DFT results

Task: estimate the r²SCAN+rVV10 result for an unsupported 4-cation-layer (111) slab cleaved from ferroelectric o-Hf0.5Zr0.5O2 (Pca21) (polar axis: c, ordering: alternate Hf and Zr planes, cell area: 45 Å², adsorbed per face: 4 H2O/cell, positive-to-negative face transfer: 1 H⁺/cell) (remark: not checked against measurements).
Answer: bulk-referenced out-of-plane strain between cation planes 1 and 2 (labeled from the face with positive bound polarization charge) -0.5 %, bulk-referenced out-of-plane strain between cation planes 2 and 3 (labeled from the face with positive bound polarization charge) -0.3 % and bulk-referenced out-of-plane strain between cation planes 3 and 4 (labeled from the face with positive bound polarization charge) -0.3 %

Q: What does r²SCAN+rVV10 give for a free-standing (100) slab of tetragonal (P42/nmc) ZrO2 with 8 cation layers (indexed with a = 3.6 Å, b = 3.6 Å, c = 5.2 Å, (2×1) surface cell, unpassivated) (remark: this method missed its lab check; the film left that phase as it relaxed, and what it became depends on the search)?
A: The relative change in interlayer spacing from the bulk value for cation layers 1 and 2 (layer 1 at the surface, mean of the two faces) is -35.0 %, the relative change in interlayer spacing from the bulk value for cation layers 2 and 3 (layer 1 at the surface, mean of the two faces) is 37.8 %, the relative change in interlayer spacing from the bulk value for cation layers 3 and 4 (layer 1 at the surface, mean of the two faces) is -26.0 % and the relative change in interlayer spacing from the bulk value for cation layers 4 and 5 (layer 1 at the surface, mean of the two faces) is 31.0 %.

Task: estimate the r²SCAN+rVV10 result for an unsupported 8-cation-layer (110) slab cleaved from ferroelectric o-HfO2 (Pca21) (c-axis polarization, 3 H2O added to each side of the slab, in-plane cell area 36 Å²) (remark: not checked against measurements).
Answer: relative change in interlayer spacing from the bulk value for cation layers 1 and 2 (layer 1 at the surface, mean of the two faces) 2.3 %, relative change in interlayer spacing from the bulk value for cation layers 2 and 3 (layer 1 at the surface, mean of the two faces) -1.4 %, relative change in interlayer spacing from the bulk value for cation layers 3 and 4 (layer 1 at the surface, mean of the two faces) 1.6 % and relative change in interlayer spacing from the bulk value for cation layers 4 and 5 (layer 1 at the surface, mean of the two faces) -0.8 %